{"formula": "CaAgZn4", "sg": "F-43m", "case": "Sr substituting for Ca, 1 in 4", "xc": "HSE06", "substitution energy [eV]": 0.38}
{"formula": "WCo", "sg": "P63/mmc, no. 194", "case": "Ni atom occupying a Co lattice site (Ni_Co), 1 in every 18 substituted", "xc": "HSE06", "substitution energy [eV]": -0.39}
{"formula": "TiSiC2", "sg": "Pmc21", "case": "V substituting for Ti, 1 in 8", "xc": "TM", "substitution energy [eV]": 1.09}
{"formula": "K2Mo3As3", "sg": "P-6m2", "case": "W substituting for Mo (site 2 of 2), 1 in 12", "xc": "HSE06", "remark": "doubtful: the cell isn't fully relaxed", "substitution energy [eV]": 0.36}
{"formula": "TiPt9Pd2", "sg": "P4/mmm, no. 123", "case": "Ag atom occupying a Pd lattice site (Ag_Pd), 1 in every 4 substituted", "xc": "HSE06", "substitution energy [eV]": 0.18}
{"formula": "Mg2Pd3Si", "sg": "R-3m, no. 166", "case": "Al atom occupying a Si lattice site (Al_Si), 1 in every 4 substituted", "xc": "GGA-PBEsol", "substitution energy [eV]": 0.20}
{"formula": "NbO", "sg": "Pm-3m", "case": "Er substituting for Nb, 1 in 12", "xc": "GGA-PBEsol", "remark": "doubtful", "substitution energy [eV]": -0.37}
{"formula": "L12 Ni3Sn", "sg": "Pm-3m", "case": "Rh substituting for Sn, 1 in 8", "xc": "LDA", "remark": "doubtful: it includes the strain energy of another functional's geometry", "substitution energy [eV]": 1.76}
{"formula": "MgZr3N", "sg": "Pmmm, no. 47", "case": "O atom occupying a N lattice site (O_N), 1 in every 6 substituted", "xc": "MS0", "remark": "doubtful: it includes the strain energy of another functional's geometry", "substitution energy [eV]": -1.61}
{"formula": "niobium trisulfide-I", "case": "Na atom occupying a Nb lattice site (Na_Nb) (site 1 of 2), 1 in every 8 substituted", "xc": "r2SCAN+D3(BJ)", "substitution energy [eV]": 2.16}
{"formula": "4H-zinc sulphide", "case": "As atom occupying a Zn lattice site (As_Zn) (site 2 of 2), 1 in every 16 substituted", "xc": "r2SCAN+rVV10", "substitution energy [eV]": 4.29}
{"formula": "CZTS", "sg": "I-42m, no. 121", "case": "Sc atom occupying a Sn lattice site (Sc_Sn), 1 in every 5 substituted", "xc": "LDA", "remark": "doubtful: it includes the strain energy of another functional's geometry", "substitution energy [eV]": -2.77}
{"formula": "Ti2Pt9Ge", "sg": "P4/mmm", "case": "Au substituting for Pt (site 1 of 4), 1 in 18", "xc": "GGA-PBEsol", "substitution energy [eV]": 0.83}
{"formula": "KCdCO3F", "sg": "P-6c2, #188", "case": "rubidium incorporated on the potassium sublattice, on 1 of 6 sublattice sites", "xc": "SevenNet-0 (machine-learned potential)", "substitution energy [eV]": 0.07}
{"formula": "infinite-layer CaCuO2", "case": "Zr atom occupying a Ca lattice site (Zr_Ca), 1 in every 8 substituted", "xc": "PET-OMAD-S (machine-learned potential)", "substitution energy [eV]": -2.05}
{"formula": "Y2IrSi2", "sg": "C2/m, no. 12", "case": "Ag atom occupying an Ir lattice site (Ag_Ir), 1 in every 6 substituted", "xc": "GGA-PBEsol", "substitution energy [eV]": 1.69}
{"formula": "Sr3Zn2Sn2", "sg": "C2/m, no. 12", "case": "Y atom occupying a Sr lattice site (Y_Sr) (12-fold site), 1 in every 15 substituted", "xc": "HSE06", "remark": "doubtful: it includes the strain energy of another functional's geometry", "substitution energy [eV]": -0.02}
{"formula": "beta-B3Si", "case": "Rh atom occupying a Si lattice site (Rh_Si) (site 1 of 2), 1 in every 8 substituted", "xc": "N12", "remark": "doubtful: it includes the strain energy of another functional's geometry", "substitution energy [eV]": 1.54}
{"formula": "bismuth orthoborate", "sg": "P21/c, no. 14", "case": "P atom occupying an O lattice site (P_O) (site 1 of 3), 1 in every 24 substituted", "xc": "GGA-PBEsol", "substitution energy [eV]": 5.87}
{"formula": "WC-type tantalum nitride", "case": "Cd atom occupying a Ta lattice site (Cd_Ta), 1 in every 18 substituted", "xc": "r2SCAN-L", "remark": "doubtful: it includes the strain energy of another functional's geometry", "substitution energy [eV]": 5.36}
{"formula": "Pd5Se2", "sg": "P-1", "case": "S substituting for Se, 1 in 8", "xc": "r2SCAN+SOC", "remark": "doubtful: it includes the strain energy of another functional's geometry", "substitution energy [eV]": -0.13}
{"formula": "Ti3WAl2", "sg": "P4/mmm", "case": "Re substituting for W, 1 in 4", "xc": "optB88-vdW", "remark": "doubtful: it includes the strain energy of another functional's geometry", "substitution energy [eV]": -0.76}
{"formula": "InGa5P4As2", "sg": "C222, no. 21", "case": "Sn atom occupying a Ga lattice site (Sn_Ga) (site 1 of 3), 1 in every 10 substituted", "xc": "r²SCAN", "remark": "doubtful", "substitution energy [eV]": 1.77}
{"formula": "Ca2MgSe3", "sg": "Immm", "case": "S substituting for Se (site 2 of 2), 1 in 15", "xc": "r²SCAN", "substitution energy [eV]": -0.27}
{"formula": "ordered W1.5Mo1.5Al", "sg": "R32, no. 155", "case": "Ge atom occupying an Al lattice site (Ge_Al), 1 in every 8 substituted", "xc": "r2SCAN+rVV10", "substitution energy [eV]": 0.39}
{"formula": "IST", "sg": "C2/m, no. 12", "case": "Se atom occupying a Te lattice site (Se_Te), 1 in every 10 substituted", "xc": "PET-OMat-S (machine-learned potential)", "substitution energy [eV]": -0.25}
{"formula": "B5P3AsSb", "sg": "R3m, no. 160", "case": "Ge atom occupying a P lattice site (Ge_P) (site 3 of 3), 1 in every 12 substituted", "xc": "optB88-vdW", "remark": "doubtful: it includes the strain energy of another functional's geometry", "substitution energy [eV]": 1.53}
{"formula": "TiAl2", "sg": "I41/amd", "case": "Sb substituting for Ti, 1 in 8", "xc": "LDA", "remark": "doubtful: it includes the strain energy of another functional's geometry", "substitution energy [eV]": 2.59}
{"formula": "AgC2N2H4S", "sg": "P-1, no. 2", "case": "Cd atom occupying an Ag lattice site (Cd_Ag), 1 in every 6 substituted", "xc": "WC", "remark": "doubtful: it includes the strain energy of another functional's geometry", "substitution energy [eV]": 0.81}
{"formula": "dizirconium silicide", "sg": "I4/mcm, no. 140", "case": "Na atom occupying a Si lattice site (Na_Si), 1 in every 8 substituted", "xc": "WC", "remark": "doubtful: it includes the strain energy of another functional's geometry", "substitution energy [eV]": 5.30}
{"formula": "ordered Ge0.6Si0.4", "sg": "Imm2, no. 44", "case": "P atom occupying a Si lattice site (P_Si) (site 2 of 4), 1 in every 20 substituted", "xc": "r2SCAN+rVV10", "remark": "doubtful: it includes the strain energy of another functional's geometry", "substitution energy [eV]": 0.63}
{"formula": "HfSn2PtS8", "sg": "P3m1, no. 156", "case": "Br atom occupying a S lattice site (Br_S) (site 6 of 8), 1 in every 24 substituted", "xc": "r2SCAN+rVV10", "remark": "doubtful", "substitution energy [eV]": 0.30}